Calculated properties

With r2SCAN meta-GGA, we obtain for O on P's site next to Sn on In's site in zinc-blende InP [F-43m] (charge 0, C3v symmetry) an average O–In bond length (3 bonds of the defect O, 64-site supercell, single k-point) of 2.177 Å and a net integrated spin magnetization of 0 Bohr magnetons.